DFT results

In$_2$YKI$_5$Cl in P1; BEEF-vdW; energy of mixing from KYIn2Cl6 and KYIn2I6 in the R3 structure 1.610 meV/atom